First-principles data

Cr1 Cu6 Zr1 [Pmm2]; PBE; density: 7.943 g/cm³; mean distance to the nearest neighbour: 2.566 Å; lattice constant a: 4.357 Å; lattice constant b: 5.491 Å; lattice constant c: 4.584 Å; mean distance from the Cr site to its 12 nearest neighbours: 2.663 Å
AgSn [P4/mmm]; PBEsol; density: 9.031 g/cm³; mean distance to the nearest neighbour: 3.060 Å; lattice constant a: 3.151 Å; lattice constant c: 4.195 Å; mean distance from the Sn site to its 12 nearest neighbours: 3.091 Å
La1 Na1 O6 Ti2 [P4/mmm]; PBEsol; density: 5.082 g/cm³; mean distance to the nearest neighbour: 2.077 Å; lattice constant a: 3.851 Å; lattice constant c: 7.792 Å; mean distance from the Ti site to its 6 nearest neighbours: 1.941 Å
C15 TiCo2 [Fd-3m], -3% uniaxial strain along [001]; PBEsol; density: 7.867 g/cm³; mean distance to the nearest neighbour: 2.418 Å; shortest distance from Co to its first shell of neighbours: 2.298 Å; longest distance from Co to its first shell of neighbours: 2.344 Å; mean transverse strain: 1.014 %
Nb1 O4 Sc1 [Pmn2$_{1}$]; PBEsol; density: 4.953 g/cm³; mean distance to the nearest neighbour: 1.956 Å; lattice constant a: 3.385 Å; lattice constant b: 7.541 Å; lattice constant c: 5.302 Å; mean distance from the Sc site to its 7 nearest neighbours: 2.185 Å
Fe3 N1 V1 [Pm$\bar{3}$m]; PBEsol (remark: doubtful); density: 7.584 g/cm³; mean distance to the nearest neighbour: 2.007 Å; lattice constant a: 3.706 Å; mean distance from the V site to its 12 nearest neighbours: 2.621 Å
O6 Pb1 Sc2 Zr1 [I$\bar{4}$2m]; PBEsol; density: 6.498 g/cm³; mean distance to the nearest neighbour: 2.137 Å; lattice constant a: 5.499 Å; lattice constant c: 8.185 Å; mean distance from the Pb site to its 20 nearest neighbours: 3.090 Å
Pt3Co2Ni [Cmmm]; PBEsol; density: 16.34 g/cm³; mean distance to the nearest neighbour: 2.596 Å; lattice constant a: 3.765 Å; lattice constant b: 11.33 Å; lattice constant c: 3.627 Å; mean distance from the Pt site to its 14 nearest neighbours: 2.775 Å
La1 O4 Sc1 Sr1 [I4mm]; PBEsol; density: 5.539 g/cm³; mean distance to the nearest neighbour: 2.139 Å; lattice constant a: 4.012 Å; lattice constant c: 12.50 Å; mean distance from the Sc site to its 6 nearest neighbours: 2.060 Å
hexagonal Y$_{2}$O$_{3}$ [P$\bar{3}$m1]; PBEsol; density: 5.660 g/cm³; mean distance to the nearest neighbour: 2.257 Å; lattice constant a: 3.637 Å; lattice constant c: 5.784 Å; mean distance from the Y site to its 7 nearest neighbours: 2.356 Å; vs observed: Y2O3 (cubic, Ia-3): density = 5.03 g/cm³ (X-ray density)
As1 Ga3 N1 P1 [P3m1]; PBEsol; density: 5.089 g/cm³; mean distance to the nearest neighbour: 2.171 Å; lattice constant a: 3.687 Å; lattice constant c: 9.118 Å; mean distance from the Ga site to its first shell of neighbours: 2.241 Å
Co1 Ge1 [F$\bar{4}$3m]; PBEsol; density: 6.215 g/cm³; mean distance to the nearest neighbour: 2.252 Å; lattice constant a: 5.200 Å; shortest distance from Co to another atom: 2.252 Å; vs observed: Co1 Ge1 (Ni3Sn4 type, C2/m): density = 8.24 g/cm³ (pycnometric)
Al1 Co1 Pt1 [P3m1]; PBE; density: 11.44 g/cm³; mean distance to the nearest neighbour: 2.507 Å; lattice constant a: 2.775 Å; lattice constant c: 6.114 Å; mean distance from the Co site to its 12 nearest neighbours: 2.676 Å
Ge1 O4 Ti1 [F$\bar{4}$3m], (001) biaxial strain, ε = -4.5%; PBE; density: 2.268 g/cm³; mean distance to the nearest neighbour: 1.749 Å; shortest distance from Ti to its first shell of neighbours: 1.797 Å; longest distance from Ti to its first shell of neighbours: 1.797 Å; strain normal to the (001) plane: 6.663 %
Al1 S2 Sc1 Se1 [P2/m]; PBEsol; density: 3.339 g/cm³; mean distance to the nearest neighbour: 2.435 Å; lattice constant a: 3.927 Å; lattice constant b: 3.465 Å; lattice constant c: 7.971 Å; β of the conventional cell: 99.62 °
O4 S2 Sn2 Ti1 Zr1 [I4mm]; LDA; density: 5.127 g/cm³; mean distance to the nearest neighbour: 2.129 Å; lattice constant a: 5.416 Å; lattice constant c: 11.14 Å; mean distance from the Sn site to its 4 nearest neighbours: 2.438 Å